DFT results

* (100) tetragonal Sn<sub>4</sub>Ir surface (P4/nbm), 9.5 Å thick: WC (remark: doubtful: it includes the strain energy of another functional's geometry) surface energy γ 1.08 J/m2
* (100) monoclinic Zn<sub>6</sub>Ag<sub>5</sub>Au surface (C2/m), 13.5 Å thick: HSE06 hybrid DFT (remark: doubtful: it includes the strain energy of another functional's geometry) surface energy γ 0.86 J/m2
* (100) tetragonal Ni<sub>2</sub>SrSi<sub>2</sub>N surface (I4/mmm), 3.8 Å thick: vdW-DF2 (remark: doubtful: it includes the strain energy of another functional's geometry) surface energy γ 1.10 J/m2
* ScRuIn (I4mm), (110) surface, 9.5 Å film: r2SCAN meta-GGA surface energy γ 1.56 J/m2
* (001) tetragonal Sn<sub>6</sub>Ni<sub>4</sub>Y surface (I-42m), 9.3 Å thick: r2SCAN meta-GGA surface energy γ 0.59 J/m2
* (11-20) rhombohedral Ni<sub>5</sub>PtCo surface (R3m), 5.1 Å thick: r2SCAN meta-GGA (remark: doubtful: it includes the strain energy of another functional's geometry) surface energy γ 2.19 J/m2
* (110) tetragonal AuMoTi<sub>2</sub> surface (P4/mmm), 11.3 Å thick: MACE-MPA-0 (machine-learned potential) surface energy γ 1.86 J/m2
* (010) orthorhombic Pt<sub>2</sub>Ti surface (Immm), 9.4 Å thick: DFT-LDA (remark: doubtful: it includes the strain energy of another functional's geometry) surface energy γ 3.16 J/m2
* (11-20) hexagonal ordered Mg<sub>2</sub>IrGe<sub>0.5</sub>Si<sub>0.5</sub> surface (P-6m2), 4.2 Å thick: DFT (PBEsol) surface energy γ 1.36 J/m2
* (110) B2 CuGd surface, 14.6 Å thick: HSE06 hybrid DFT (remark: doubtful: it includes the strain energy of another functional's geometry) surface energy γ 0.94 J/m2
* (110) monoclinic CrRbCl<sub>3</sub> surface (C2/c), 12.0 Å thick: vdW-DF2 (remark: not the ground state; doubtful: it includes the strain energy of another functional's geometry) surface energy γ 0.21 J/m2
* BSi2P (I-42d), (110) surface, 5.3 Å film: SevenNet-l3i5 (machine-learned potential) surface energy γ 1.26 J/m2
* In2Ga3AsSb4 (Imm2), (010) surface, 6.6 Å film: DFT-LDA (remark: doubtful: it includes the strain energy of another functional's geometry) surface energy γ 0.66 J/m2
* (110) cubic double perovskite MoYBa<sub>2</sub>O<sub>6</sub> surface, 5.9 Å thick: r2SCAN meta-GGA surface energy γ 1.29 J/m2
* (101) tetragonal Ru<sub>5</sub>Ti<sub>4</sub>Ge surface (P4/mmm), 9.0 Å thick: SevenNet-l3i5 (machine-learned potential) surface energy γ 2.16 J/m2
* (100) tetragonal MoTi<sub>4</sub> surface (I4/m), 3.6 Å thick: HSE06 hybrid DFT (remark: doubtful: it includes the strain energy of another functional's geometry) surface energy γ 2.41 J/m2
* (101) scheelite-type VYO<sub>4</sub> surface, 13.7 Å thick: AM05 (remark: doubtful: it includes the strain energy of another functional's geometry) surface energy γ 0.95 J/m2
* (10-10) hexagonal In<sub>3</sub>Au<sub>2</sub>PtY<sub>3</sub> surface (P-62m), 19.9 Å thick: r2SCAN meta-GGA surface energy γ 1.41 J/m2
* (101) tetragonal TaHfGe surface (P4/nmm), 10.2 Å thick: HISS+SOC (remark: doubtful: it includes the strain energy of another functional's geometry) surface energy γ 3.06 J/m2
* Al2PSb (Pmc21), (010) surface, 14.2 Å film: DFT (PBEsol) surface energy γ 0.62 J/m2
* (010) monoclinic ordered PbS<sub>0.75</sub>Se<sub>0.25</sub> surface (P2<sub>1</sub>/m), 4.2 Å thick: r2SCAN meta-GGA surface energy γ 0.22 J/m2
* (11-20) beta-Ta<sub>2</sub>N surface, 5.3 Å thick: HSE06 hybrid DFT (remark: doubtful: it includes the strain energy of another functional's geometry) surface energy γ 3.49 J/m2
* (001) ullmannite-type IrSbS surface, 12.1 Å thick: PET-OMat-S (machine-learned potential) surface energy γ 1.05 J/m2
* (10-10) hexagonal Al<sub>3</sub>CrLa<sub>3</sub>Ge<sub>2</sub> surface (P-62m), 6.2 Å thick: HSE06 hybrid DFT (remark: doubtful: it includes the strain energy of another functional's geometry) surface energy γ 1.10 J/m2